1. RbNaO in No. 62: r²SCAN+rVV10 formation enthalpy -1.2 eV/atom
2. LiMnF3 in No. 155: DFT (r2SCAN) formation enthalpy -3.0 eV/atom
3. Mo2MnSi2 in No. 127: DFT (r2SCAN) formation enthalpy -0.4 eV/atom
4. Ag2ZnSiS4 in No. 7: DFT (r2SCAN) formation enthalpy -0.6 eV/atom